Formula & Symmetry & System & Functional & Mean distance to the nearest neighbour [Å] & Distance between the film's outermost nuclei [Å] & Shortest distance between two atoms [Å] \\
\hline
Ti$_2$CO & R$\bar{3}$m, #166 & (10$\bar{1}$0)-oriented surface, 3.5 Å thick film & PBEsol & 1.973 & 4.179 & 1.878 \\